Calculated properties

At the r²SCAN level, AlOY₃ (Cmcm) shows a shear elastic modulus of 55.0 GPa, a modulus of elasticity of 134 GPa, a ν of 0.22, a density of 4.75 g/cm³, a bulk modulus B of 80.5 GPa and a Ranganathan–Ostoja-Starzewski anisotropy index of 0.14.
According to r²SCAN, O₁₀Pa₄Ra (I4/mmm) has an enthalpy of formation of -3.76 eV/atom.
According to r²SCAN, AcP₁₀Si₇ (P1) has an electric field gradient Vzz at Ac of -10.7 ×10²¹ V/m² and an asymmetry parameter of the electric field gradient at Ac of 0.74.
According to r²SCAN, MnNiPd6 (P4/mmm) has a first-neighbor distance r(Ni–Pd) of 2.70 Å, a Pd–Pd nearest-neighbor distance of 2.70 Å and a first-neighbor distance r(Mn–Pd) of 2.73 Å.
At the r²SCAN+rVV10 level, AgGdSeSrTe₂ (Cmcm) shows an electric field gradient Vzz at Gd of -3.14 ×10²¹ V/m², an asymmetry parameter of the electric field gradient at Gd of 0.87, an absolute value of eQV_zz/h at the gadolinium nucleus of 96.4 MHz, a frequency of the uppermost Gd NQR line of 53.9 MHz, an electric field gradient Vzz at Te of 13.8 ×10²¹ V/m² and an asymmetry parameter of the electric field gradient at Te of 0.02.
According to HSE, IrLi₆O₆ (R3̄) has a theoretical bandgap of 2.27 eV.
At the r²SCAN level, Sc5CBi2Sb (P4/mmm) shows a DOS(EF) of 0.66 per eV per atom.
At the r²SCAN level, NaRhSSe (R3m) shows an energy separation between the two highest valence bands of 0.21 eV.